Computed values

HISS run on cassiterite (SnO₂), under uniaxial strain of +0.8% in the [110] direction finished: lowest zone-center optical phonon frequency (negative if imaginary) = 143.6 1/cm
PET-OMat-S (machine-learned potential) run on BaMg₂AgZn in I4mm finished: lowest zone-center optical phonon frequency (negative if imaginary) = 77.27 1/cm